Compound & Space group & System & Method & Remark & Result \\
\hline
B₃N₂P & Imm2, no. 44 & +3.6% biaxial strain in the (100) plane & AM05 & - & strain energy 42.15 meV/atom; ⟨σ_∥⟩ (tension positive) 23.29 GPa \\
NaRuF₆ & R3̄, no. 148 & +1% biaxial strain in the (0001) plane & PET-OMat-S (machine-learned potential) & doubtful: it relaxed to a cell whose proportions differ from the given one's by over 8% & strain energy 0.025 meV/atom; ⟨σ_∥⟩ (tension positive) 0.057 GPa \\
SnGeSi & P3̄m1, no. 164 & +1.8% shear strain between [11-20] and [1-100] & HSE06 & - & strain energy 1.230 meV/atom; shear component of the stress tensor 0.847 GPa \\
tungstenite (WS₂) & P6₃/mmc, no. 194 & +2% uniaxial strain along [1-100], other dimensions held & rev-vdW-DF2 & - & strain energy 4.779 meV/atom; applied uniaxial stress (σ > 0 for tension) 4.539 GPa \\
Ca₂CdIBr₅ & Cm, no. 8 & +2.4% uniaxial strain along [010] & PET-OMAD-S+D3(BJ) (machine-learned potential) & - & strain energy 1.854 meV/atom; applied uniaxial stress (σ > 0 for tension) 0.821 GPa \\
Sr2AlNbO6 & Fm-3m & -0.8% uniaxial strain along [110] & r²SCAN+D3(BJ)-ATM & - & strain energy 0.718 meV/atom; applied uniaxial stress (σ > 0 for tension) -2.460 GPa \\
ordered AgIn₀.₅Ga₀.₅SeTe & C2, no. 5 & +3% biaxial strain in the (001) plane & r2SCAN & - & strain energy 12.03 meV/atom; ⟨σ_∥⟩ (tension positive) 2.162 GPa \\
SnSi7 & P-4m2 & -1.2% biaxial strain in the (001) plane & PBEsol & - & strain energy 2.968 meV/atom; ⟨σ_∥⟩ (tension positive) -1.856 GPa \\